DFT results

zinc titanium nitride (ZnTi₃N₂) [P6₃/mmc] by r2SCAN => ρ_el-ph (T = 300 K, lowest-resistivity direction) 47.64 uOhm cm
Ti₃CN₂ [Immm] by PBEsol => ρ_el-ph (T = 300 K, lowest-resistivity direction) 12.20 uOhm cm, resistivity anisotropy ρ_max/ρ_min 1.25, phonon-limited electrical resistivity at 77 K from the Ziman formula 0.63 uOhm cm, phonon-limited (1/ρ)(dρ/dT) at T = 300 K 0.489 % per K, electron momentum relaxation time at 300 K (Drude model) 8.8 fs, plasma frequency (PBEsol) 6.42 eV
hafnium thallium lead carbide (Hf₈Tl₃PbC₄) [Pmm2] by r2SCAN => ρ_el-ph (T = 300 K, lowest-resistivity direction) 10.40 uOhm cm, resistivity anisotropy ρ_max/ρ_min 4.50, phonon-limited resistivity at 77 K from the Ziman formula (r2SCAN) 2.49 uOhm cm, temperature coefficient of the phonon-limited resistivity at 300 K in r2SCAN 0.383 % per K, Drude relaxation time at 300 K (r2SCAN) 25.1 fs, ħω_p (r²SCAN) 3.59 eV
strontium nitride (Sr₂N) [R3̄m] by PBEsol => ρ_el-ph (T = 300 K, lowest-resistivity direction) 6.47 uOhm cm, resistivity anisotropy ρ_max/ρ_min 10.63, phonon-limited electrical resistivity at 77 K from the Ziman formula 1.25 uOhm cm, phonon-limited (1/ρ)(dρ/dT) at T = 300 K 0.385 % per K, electron momentum relaxation time at 300 K (Drude model) 81.7 fs, plasma frequency (PBEsol) 2.54 eV
B2 NiAl [Pm-3m] by PBEsol => ρ_el-ph (T = 300 K, lowest-resistivity direction) 5.55 uOhm cm, resistivity anisotropy ρ_max/ρ_min 1.00, phonon-limited electrical resistivity at 77 K from the Ziman formula 0.79 uOhm cm, phonon-limited (1/ρ)(dρ/dT) at T = 300 K 0.371 % per K, electron momentum relaxation time at 300 K (Drude model) 16.9 fs, plasma frequency (PBEsol) 7.23 eV
calcium gallium nitride (CaGaN) [P4/nmm], spin-orbit: if heavy by r2SCAN => ρ_el-ph (T = 300 K, lowest-resistivity direction) 9.92 uOhm cm, resistivity anisotropy ρ_max/ρ_min 8.91, electrical resistivity due to phonon scattering at 77 K in the Ziman approximation, using r2SCAN with any correction for spin-orbit interaction 2.31 uOhm cm, relative increase in electron-phonon resistivity with temperature at 300 K in r²SCAN (spin-orbit correction included, if any) 0.376 % per K, electron transport relaxation time τ_tr at 300 K (Drude model, r2SCAN, incl. any SOC correction) 19.5 fs, plasma frequency ω_p (r²SCAN, with any spin-orbit correction) 4.22 eV
cubic Zr₂C [Fd3̄m] by PBEsol => ρ_el-ph (T = 300 K, lowest-resistivity direction) 16.10 uOhm cm, resistivity anisotropy ρ_max/ρ_min 1.00, phonon-limited electrical resistivity at 77 K from the Ziman formula 1.61 uOhm cm, phonon-limited (1/ρ)(dρ/dT) at T = 300 K 0.424 % per K, electron momentum relaxation time at 300 K (Drude model) 32.9 fs, plasma frequency (PBEsol) 3.04 eV
211 MAX phase Zr₂AlC by r2SCAN => ρ_el-ph (T = 300 K, lowest-resistivity direction) 17.35 uOhm cm